Simulation summary

Task: estimate the SevenNet-0+D3(BJ) (machine-learned potential) result for tetragonal CdSnO₂ [I4mm, #107].
Answer: energy of formation -1.19 eV per atom